Calculated properties

| compound | symmetry | theory | calculated energy gap [eV] | lab value |
|---|---|---|---|---|
| orthorhombic BaZnSnS4 | Fdd2 | HSE06 | 3.42 | band gap = 3.25 eV (orthorhombic) |